Calculations on In4SeS7 (space group Cm) with HSE06+D3(BJ) yield an atomic volume of 22.1 Å³/atom.

Calculations on the cesium rubidium chromium fluoride Cs2RbCrF6 (space group Fm-3m) with r2SCAN+rVV10 (remark: doubtful: the cell and its end members may not have kept one structure) yield an energy relative to the composition-weighted average of Rb3CrF6 and Cs3CrF6 in their Fm-3m forms of -40.27 meV/atom.